Calculated properties

the (302)[010] symmetric tilt grain boundary in rutile TiO2 | r2SCAN meta-GGA (remark: from thin grains and few k-points, so it can be tenths of an eV off; the two grains' band edges are offset, which narrows the gap; may depend on the cell's size; a lower structure may exist; the boundary is a wide layer) | highest occupied level relative to the bulk VBM -0.15 eV | lowest unoccupied level measured from the bulk CBM 0.10 eV
the Σ21 (111) twist grain boundary in diamond-cubic Ge | r2SCAN meta-GGA (remark: from thin grains and few k-points, so it can be tenths of an eV off) | highest occupied level relative to the bulk VBM -0.03 eV | lowest unoccupied level measured from the bulk CBM -0.06 eV
Σ11 (77-1)/(-5-57)[1-10] asymmetric tilt grain boundary in rock-salt MgO | r2SCAN meta-GGA (remark: from thin grains and few k-points, so it can be tenths of an eV off; the two grains' band edges are offset, which narrows the gap) | highest occupied level relative to the bulk VBM 0.83 eV | lowest unoccupied level measured from the bulk CBM -1.46 eV
Σ65 (810)[001] symmetric tilt grain boundary in diamond-cubic Si | r2SCAN meta-GGA (remark: from thin grains and few k-points, so it can be tenths of an eV off) | highest occupied level relative to the bulk VBM -0.02 eV | lowest unoccupied level measured from the bulk CBM 0.01 eV
the Σ17 (223)[1-10] symmetric tilt grain boundary in diamond-cubic C | r2SCAN meta-GGA (remark: from thin grains and few k-points, so it can be tenths of an eV off; a lower structure may exist) | highest occupied level relative to the bulk VBM -0.27 eV | lowest unoccupied level measured from the bulk CBM -0.22 eV
the Σ5 (310)[001] symmetric tilt grain boundary in rutile SnO2 | r2SCAN meta-GGA (remark: from thin grains and few k-points, so it can be tenths of an eV off) | highest occupied level relative to the bulk VBM 0.00 eV | lowest unoccupied level measured from the bulk CBM -0.09 eV
(102) twin boundary in monoclinic ZrO₂ | r2SCAN meta-GGA (remark: from thin grains and few k-points, so it can be tenths of an eV off) | highest occupied level relative to the bulk VBM -0.04 eV | lowest unoccupied level measured from the bulk CBM 0.10 eV
the (-311) twin boundary in β-Ga2O3 | r2SCAN meta-GGA (remark: from thin grains and few k-points, so it can be tenths of an eV off; the two grains' band edges are offset, which narrows the gap) | highest occupied level relative to the bulk VBM 0.25 eV | lowest unoccupied level measured from the bulk CBM -0.06 eV
(100) twin boundary in monoclinic HfO₂ | DFT (PBEsol) (remark: from thin grains and few k-points, so it can be tenths of an eV off) | highest occupied level relative to the bulk VBM 0.00 eV | lowest unoccupied level measured from the bulk CBM 0.04 eV